1. Ta₂CoIrGe₂ (Pmc2₁, #26), -1.2% biaxial strain parallel to (100): PBEsol strain energy per atom 4.761 meV per atom, avg. in-plane stress (+ = tension) -4.324 GPa
2. Na₃TaF₈ (C2/c, #15), -1% biaxial strain parallel to (100): r2SCAN strain energy per atom 0.920 meV per atom, avg. in-plane stress (+ = tension) -0.830 GPa